First-principles data

| Formula | Space group | Theory | Cell volume per atom [Å3/atom] |
|---|---|---|---|
| MoSnS4 | #187 | LDA | 18.7 |
| AlScN2 | #8 | PBE | 12.3 |